First-principles data

Formula & Space group & Theory & DOS at the Fermi level [per eV per atom] \\
\hline
ScMg$_2$ & I4$_1$/amd, #141 & r2SCAN meta-GGA & 0.77 \\